## zirconium tantalum niobium nitride ZrTaNb2N4 (R-3m)
DFT (PBEsol) results
a-axis length: 3.128 Å
cell length c: 30.59 Å
crystal density: 9.879 g cm⁻³
mean NN distance: 2.193 Å

## CoBC (P-6m2), at 1.5 GPa
DFT (PBE) results
net magnetization: 0.5 Bohr magnetons per atom

## delafossite LaCuO2 (R-3m), -1.5% biaxial strain in the (0001) plane
DFT (PBE) results
a-axis length: 3.808 Å
cell length c: 17.23 Å
crystal density: 5.400 g cm⁻³
mean NN distance: 1.972 Å
shortest bond length from O to its first coordination sphere: 1.816 Å
d_max from O to its first coordination shell: 1.816 Å
observed: unstrained LaCuO2 (delafossite, R-3m): a = 3.833, c = 17.092 Å

## Ge7Sn (P3m1)
DFT (PBE) results
atomic volume: 25 Å^3/atom

## indium aluminum phosphide InAl2P3 (P3m1)
PBEsol+D3 results
orientationally averaged effective hole mass (harmonic average): 0.300 m₀

## lead tin niobium oxide Pb2SnNbO6 (P4/mmm)
AM05 results
atomic volume: 14 Å^3/atom

## Hf4CN3 (Cmmm)
SevenNet-0 (machine-learned potential) results
formation energy per atom: -1.6 eV per atom

## Li2TaNbO6 (R-3)
vdW-DF-C09 results
formation energy per atom: -2.9 eV per atom

## rubidium cadmium arsenide Rb5Cd2As3 (I4/mmm)
r2SCAN meta-GGA results
formation energy per atom: -0.3 eV per atom

## yttrium chromium boride Y3Cr13B2 (P6/mmm)
DFT (PBE) results
a-axis length: 5.145 Å
cell length c: 10.91 Å

## lead germanide PbGe (P63mc)
DFT (PBEsol) results
atomic volume: 31 Å^3/atom

## Rb2Zn3GeAs4 (C222), +2% biaxial strain in the (001) plane
DFT (PBEsol) results
a-axis length: 5.871 Å
unit cell dimension b: 14.85 Å
cell length c: 5.654 Å
crystal density: 4.982 g cm⁻³
mean NN distance: 2.732 Å
shortest bond length from Zn to its first coordination sphere: 2.550 Å

## zirconium molybdenum nitride ZrMoN2 (R-3m)
DFT (PBE) results
formation energy per atom: -0.9 eV per atom

## coesite (silica), +2.25% biaxial strain in the (001) plane, other dimensions held
r2SCAN meta-GGA results
calculated VBM–CBM gap: 6.2 eV
observed: unstrained SiO2 (amorphous, fused silica): band gap 9.0 eV (298 K)

## Ni2Ga6B4O17 (Cm)
PBE+U results
atomic volume: 12 Å^3/atom

## palladium diphosphide (C2/c)
DFT (PBEsol) results
G_VRH: 62.28 GPa
VRH Young's modulus: 160.1 GPa
Poisson's ratio from the Hill-averaged bulk and shear moduli: 0.285
longitudinal wave velocity of the polycrystalline aggregate: 6.040 km s⁻¹
v_t (polycrystal): 3.312 km s⁻¹

## RuNiGe2 (Pmc21)
PET-OMat-S (machine-learned potential) results
atomic volume: 14 Å^3/atom

## In3P2Sb (P3m1), on the lattice of In3As2Sb
PBE+D2 results
calculated VBM–CBM gap: 0.0 eV

## Ge3S4Se2, freestanding sheet
HSE06@PBE results
calculated VBM–CBM gap: 0.8 eV

## intermetallic Fe3Co2Pd (Cmmm)
rSCAN results
net magnetization: 2.2 Bohr magnetons per atom

## SbIn2Bi3 (P-6m2), +3% biaxial strain in the (10-10) plane, other dimensions held
DFT (PBE) results
remark: doubtful
strain energy per atom: 14.46 meV per atom

## LuSnPBr (R3m)
rVV10 results
atomic volume: 28 Å^3/atom

## NaLiTa2O6 (Cmmm)
DFT (PBEsol) results
calculated E_g^dir: 2.710 eV

## InB7N8 (Imm2)
SevenNet-0 (machine-learned potential) results
remark: doubtful: it includes the strain energy of another functional's geometry
formation energy per atom: -0.5 eV per atom

## yttrium lutetium oxide YLuO3 (Pm-3m)
r2SCAN meta-GGA results
orientationally averaged effective hole mass (harmonic average): 0.859 m₀

## GaAlPSb (R3m), -1% biaxial strain in the (0001) plane
DFT (PBE) results
strain energy per atom: 2.326 meV per atom
mean in-plane stress σ_∥ (positive = tensile): -1.443 GPa

## Cr2Te3 (P-31c), +1% biaxial strain in the (0001) plane
DFT (PBEsol) results
a-axis length: 6.830 Å
cell length c: 11.84 Å
crystal density: 6.761 g cm⁻³
mean NN distance: 2.690 Å
shortest bond length from Te to its first coordination sphere: 2.686 Å
d_max from Te to its first coordination shell: 2.752 Å
observed: unstrained Cr2Te3 (P-31c): density 7 g/cm³; unstrained Cr2Te3 (trigonal Cr2S3 type, P-31c): a = 6.791, c = 12.069 Å (second of three samples)

## calcium hafnium cadmium carbide Ca3Hf3Cd2C2 (P-4m2)
DFT (PBEsol) results
atomic volume: 21 Å^3/atom

## intermetallic Mn2FePtZn4 (Pmmm)
DFT (PBEsol) results
net magnetization: 1.1 Bohr magnetons per atom

## TaWS3Te (P3m1)
DFT-LDA results
calculated VBM–CBM gap: 0.0 eV

## SnGe4Si (Imm2), +2% biaxial strain in the (001) plane
DFT (PBE) results
atomic volume: 26 Å^3/atom

## TaNbP2O10 (Pm)
PET-OMAD-S (machine-learned potential) results
lowest q = 0 optical phonon frequency ν_opt (minus sign if imaginary): -466.3 cm⁻¹